Simulation summary

| formula | symmetry | case | functional | remark | result |
|---|---|---|---|---|---|
| (110)-oriented ScPd2Ga surface | Fm-3m, no. 225 | 15.6 Å thick film | PBEsol | - | surface energy 1.4 J/m2 |
| PtPdSi2 | P2_1/m, no. 11 | - | LDA | - | density of states within about 0.2 eV of the Fermi level 0.245 states/eV per atom |
| Ag6GaSn | P4/mmm, no. 123 | Cd atom occupying an Ag lattice site (next to 8 Ag and 4 Ga), on 1 of 24 sublattice sites | r²SCAN | - | substitution energy -0.1 eV |
| Mo2SeTe3 | Cm | - | rVV10 | doubtful | mean electron mass 0.60 m_e |
| Nb2WS5Se | Cm, no. 8 | neutral W vacancy defect, 36 atoms/cell | r²SCAN+D3(BJ) | - | mean outward shift of the defect site's first shell of neighbours 0.113 Å; largest shift of a host atom 0.180 Å |
| Cr5S8 | C2/m, no. 12 | Se atom occupying a S lattice site (site 2 of 3), on 1 of 16 sublattice sites | r²SCAN+rVV10 | not the ground state | density of states within about 0.4 eV of the Fermi level 0.281 states/eV per atom; spin polarisation near the Fermi level 93.75 %; net spin moment of the cell 28 μB; largest spin moment on one atom 2.969 μB |
| ScIn2Ga3N6 | P3m1, no. 156 | - | AM05 | - | calculated widest gap near the Fermi level 0.691 eV; calculated gap between filled and empty levels 0.691 eV |
| (311)-oriented L12 CrPt3 surface | - | 7.0 Å thick film | r²SCAN | doubtful: it includes the strain energy of another functional's geometry | surface energy 2.2 J/m2 |
| (010)-oriented cotunnite-type manganese(II) fluoride surface | - | 10.5 Å thick film | r²SCAN+rVV10 | not the ground state | net moment 1.7 μB/atom |
| LaCoC2 | Cc | (010) surface, 10.8 Å film | PBEsol | - | ionization energy 3.0 eV |
| GdIrIn | P31m, no. 157 | Ni atom occupying an Ir lattice site (next to 6 Gd and 3 In), on 1 of 9 sublattice sites | HSE12s | - | density of states within about 0.4 eV of the Fermi level 0.537 states/eV per atom; spin polarisation near the Fermi level 11.89 %; net spin moment of the cell 65.14 μB; largest spin moment on one atom 7.165 μB |
| In3Ga5P2As6 | P1 | - | HSE06 | - | calculated widest gap near the Fermi level 0.862 eV; calculated gap between filled and empty levels 0.862 eV |
| MgPd5Zn2 | I4/mmm | - | PBEsol | - | calculated band gap 0.0 eV |
| Ti3Sn | I4/mmm | V substituting for Ti (site 1 of 2), 1 in 27 | PET-OMat-S (machine-learned potential) | - | substitution energy 0.5 eV |
| Ti2Pd2GaSb | I-42d | - | SevenNet-0 (machine-learned potential) | - | lowest optical phonon at the zone centre (negative if imaginary) 59.51 cm⁻¹ |
| (11-20)-oriented ZrNbCAs surface | P-3m1, no. 164 | 5.0 Å thick film | HSE06 | - | density of states within about 0.2 eV of the Fermi level 0.419 states/eV per atom |
| lonsdaleite germanium | - | substitutional Be, 6.25% Be substitution | LDA | - | calculated gap between filled and empty levels 0.000 eV |
| (110)-oriented CsHO surface | Pnma, no. 62 | 9.2 Å thick film | HSE06 | - | calculated smallest direct gap 4.104 eV |
| (11-20)-oriented Zr2Pd3NiAl2 surface | P3m1, no. 156 | 10.5 Å thick film | SOGGA | - | density of states within about 0.2 eV of the Fermi level 0.680 states/eV per atom |
| (10-10)-oriented Zr3PtPd2Al3 surface | P-62m, no. 189 | 17.9 Å thick film | LDA | - | calculated band gap 0.0 eV |
| (100)-oriented SrZnOTe surface | Cmc2_1, no. 36 | 6.4 Å thick film | HSE06 | - | mean distance to the nearest neighbour 2.217 Å; distance between the film's outermost nuclei 4.862 Å; shortest distance between two atoms 1.835 Å |
| Ag2In2GeO6 | C2/m, no. 12 | neutral In vacancy defect, 33 atoms/cell | HSE06 | - | calculated widest gap near the Fermi level 1.359 eV; net spin moment of the cell 3 μB; largest spin moment on one atom 0.308 μB |
| Ta8RuAlC6 | P-6m2 | - | PBEsol | - | energy of formation -0.6 eV/atom |
| RbKAg2Te2 | P-3m1, no. 164 | - | PBEsol | - | volume 32 Å³/atom |
| PoSbBr | P3m1 | - | PET-MAD-S 1.6+D3(BJ) (machine-learned potential) | - | bulk modulus 29 GPa |
| Te2SeO7 | Pmn2_1, no. 31 | freestanding sheet, 1L | r²SCAN+D3(BJ) | - | cleavage energy 0.7 J/m2 |
| (110)-oriented La8Zn surface | I4/mmm, no. 139 | 22.6 Å thick film | vdW-DF | doubtful: it includes the strain energy of another functional's geometry | surface energy 1.0 J/m2 |
| Sr2HgAsSb | Cmc21 | (110) surface, 8.8 Å film | SCAN | - | calculated band gap 0.8 eV |
| YNi2Cu | R-3m | - | SOGGA | - | density of states within about 0.2 eV of the Fermi level 0.545 states/eV per atom; mean Fermi velocity 4.381 10⁵ m/s |
| B20 PtAl | P2_13, no. 198 | Si atom occupying an Al lattice site, on 1 of 16 sublattice sites | HSE06 | - | substitution energy 0.9 eV |
| (010)-oriented RbO2F2 surface | C2/m, no. 12 | 8.8 Å thick film | PBEsol | - | ionization energy 6.1 eV |
| (110)-oriented Hf3SiC surface | Cmcm, no. 63 | 6.5 Å thick film | HSE06 | doubtful: it includes the strain energy of another functional's geometry | surface energy 2.5 J/m2 |